Calculated properties

r²SCAN run on Ti13Si3 (space group Pmm2), germanium at the silicon position (site 3 of 3), substitution level 1/6 finished: density of states within about 0.4 eV of the Fermi energy = 0.973 states/eV per atom
N12 run on full-Heusler MnCo2Ge, indium at the germanium position, substitution level 1/8 finished: density of states within about 0.4 eV of the Fermi energy = 0.432 states/eV per atom, spin polarisation of the electronic states near the Fermi level = 59.96 %, total magnetization of the cell = 39.01 Bohr magnetons, largest on-site spin moment = 3.009 Bohr magnetons
r²SCAN run on La3PdSn3Ge2 (space group P-62m), (10-10) slab, 19.8 Å thick film finished: vacuum work function = 2.59 eV
r2SCAN+SOC run on La4AgZn3 (space group P4/mmm), scandium at the lanthanum position (next to 4 Ag, 6 La and 4 Zn), substitution level 1/16 (remark: doubtful: it includes the strain energy of another functional's geometry) finished: substitution energy = 0.08 eV
r2SCAN+SOC run on AgAlO2 (space group Pna21), Na substituting for Ag, 1 in 8 finished: substitution energy = -2.86 eV
DFT-LDA run on InAl2N3 (space group Cm) (remark: doubtful: it includes the strain energy of another functional's geometry) finished: ΔHf = -1.16 eV/atom
r²SCAN run on Ni6InSn (space group P-6m2), neutral In-on-Ni antisite (site 1 of 2), 24-atom cell finished: average outward breathing displacement of the defect's nearest neighbours = 0.066 Å, maximum displacement of a host atom from its unrelaxed position = 0.144 Å
DFT-LDA run on Zr4CoPt (space group P4/mcc), (101) slab, 8.3 Å thick film finished: density of states within about 0.2 eV of the Fermi energy = 1.144 states/eV per atom
r²SCAN run on PdAsO4 (space group I41md), tin at the arsenic position, substitution level 1/6 finished: substitution energy = -2.11 eV
HSE run on TaWMo2Ge4Si4 (space group Imm2) finished: ΔHf = -0.26 eV/atom
r²SCAN run on BiTeS (space group C2/m), (001) slab, 5.6 Å thick film finished: EA = 3.41 eV
r²SCAN run on RhNiSi2Ge2 (space group Cm) finished: density = 6.676 g/cm^3, mean nearest-neighbour distance = 2.413 Å, average distance between Si and its 4 nearest neighbours = 2.448 Å, average distance between Ge and its 4 nearest neighbours = 2.449 Å
SCAN+rVV10 run on IrRh2In4 (space group R-3m) finished: density of states within about 0.2 eV of the Fermi energy = 0.488 states/eV per atom
HSE run on MgLaZn2In (space group I-4m2), neutral antisite magnesium on the zinc sublattice, 25-atom host supercell finished: density of states within about 0.4 eV of the Fermi energy = 0.447 states/eV per atom
r2SCAN+rVV10 run on CdHg2ZnS4 (space group P3m1) finished: computed band gap = 0.50 eV
r²SCAN run on BaMgBiF (space group P4/nmm), sulfur at the fluorine position, substitution level 1/8 (remark: doubtful) finished: total magnetization of the cell = 1 Bohr magnetons